orthorhombic TaK3O4 (space group Pnma, no. 62); r2SCAN+rVV10; density: 4.30 g/cm³; signed distance to the hull of all other phases (positive above): 15 meV atom⁻¹; crystal binding energy relative to isolated atoms: 5.29 eV/atom
trigonal Al2YGe2(01-12) (space group P-3m1, no. 164), slab: large; r²SCAN; energy of hydrogen adsorption with the regularized-restored SCAN (r²SCAN) functional: -0.45 eV; energy of nitrogen adsorption with the regularized-restored SCAN (r²SCAN) functional: -0.74 eV; difference in adsorption energies (H minus N) at the r²SCAN level: 0.29 eV
MgHgS2 (space group I-42d), interstitial Cu; r²SCAN; effective volume of one added copper atom: 22.9 Å3; change in total magnetization of the cell upon insertion of one Cu atom: 0.00 Bohr magnetons
triclinic Ti15Gd15CaSiO48 (space group P1, no. 1); r2SCAN+U; formation energy from the elements: -3.52 eV/atom
cubic La2O3; r²SCAN; density: 5.88 g/cm³; signed distance to the hull of all other phases (positive above): -443 meV atom⁻¹; crystal binding energy relative to isolated atoms: 6.96 eV/atom; vs lab value: density = 5.898 g/cm³ (cubic); La2O3 (P-3m1): cohesive energy = 6.98 eV per atom (atomization enthalpy at 298 K, from measured heats, thermochemical cycle)
triclinic Ga5Hg4KSe6S6 (space group P1, no. 1); DD-r2SCANH with spin-orbit coupling; bandgap difference (lowest direct − fundamental, DD-r2SCANH): 0.00 eV
tetragonal Zr33Pd8N30 (space group I4/mmm, no. 139); r²SCAN; net magnetic moment μ: 0.00 μB/atom
hexagonal NbKTe2(0001) (space group P6_3/mmc, no. 194); r²SCAN (remark: may be polar); surface formation energy: 0.77 J m-2
w-BN; a calculation of effective masses (r2SCAN on HSE06's structure, without spin-orbit coupling) (remark: or more); minimum energy separation to the next conduction band for states near the CBM: 5.00 eV; splitting between the lowest and next conduction bands at the conduction band minimum: 5.00 eV
rhombohedral Bi3NiY2LaSrS (space group R3m, no. 160); r2SCAN+rVV10; formation energy from the elements: -1.27 eV/atom
tetragonal Fe2SmSi2 (space group I4/mmm, no. 139); GGA-PBEsol; formation energy from the elements: -0.71 eV/atom
hexagonal CdMgSr3As2Se2 (space group P6_3mc, no. 186); r2SCAN+rVV10; net magnetic moment μ: 0.00 μB/atom
rhombohedral Ti2CCl2 (space group R-3m, no. 166); r2SCAN+rVV10; density: 3.84 g/cm³; signed distance to the hull of all other phases (positive above): -101 meV atom⁻¹; crystal binding energy relative to isolated atoms: 5.70 eV/atom; DOS(E_F): 0.31 per eV per atom
cubic RuAs(100) (space group Pm-3m, no. 221); r²SCAN; surface formation energy: 0.78 J m-2
orthorhombic RhPO4(100) (space group Imma, no. 74); r²SCAN (remark: may be polar); surface formation energy: 1.20 J m-2
Ca2Cu(PO4)2 (space group C2/m); r2SCAN+U+rVV10; density: 3.37 g/cm³; signed distance to the hull of all other phases (positive above): 13 meV atom⁻¹
orthorhombic Sc5Si6 (space group Cmmm, no. 65); r²SCAN; surface energy of the most stable facet and termination: 1.02 J m-2; proportion of silicon on the lowest-energy crystal face as viewed from above: 51 %
CaAgMg2GaTe5 (space group C2221), Hf on Ga's site; the study of a defect in HSE06 (with r2SCAN+rVV10's lattice and size correction); HSE06 hafnium donor ionization energy: 0.26 eV; defect acceptor charge transition level (CTL) relative to E_V from the HSE06 hybrid functional: 1.88 eV; HSE06-calculated depth ΔE of the deepest defect level from the closer of E_c and E_v: 0.26 eV
tetragonal Co2CaO4 (space group I4_1/a, no. 88); r2SCAN+U; maximum on-site magnetic moment: 1.79 Bohr magnetons; magnetisation μ_0M: 0.00 T; min(E_non-FM) − E_FM: -31 meV per magnetic atom
tetragonal MnLa2BaO5 (space group I4/mcm, no. 140); r2SCAN+U; V/N: 15.7 Å^3/atom
monoclinic Sn2AuPtLa(001) (space group P2_1/m, no. 11); r²SCAN; surface formation energy: 0.90 J m-2
CrVO3 (space group R32); r2SCAN+U; maximum on-site magnetic moment: 2.39 Bohr magnetons; magnetisation μ_0M: 0.00 T; min(E_non-FM) − E_FM: -35 meV per magnetic atom
15R-SiC (space group R3m); r²SCAN; density: 3.22 g/cm³; signed distance to the hull of all other phases (positive above): -299 meV atom⁻¹; crystal binding energy relative to isolated atoms: 6.44 eV/atom; vs lab value: density = 3.21 g/cm³ (15R); SiC (phase not stated): cohesive energy = 1230 kJ/mol (enthalpy of atomization)
trigonal MgAs2O6 (space group P-31m, no. 162); GGA-PBEsol; density: 4.95 g/cm³; signed distance to the hull of all other phases (positive above): -78 meV atom⁻¹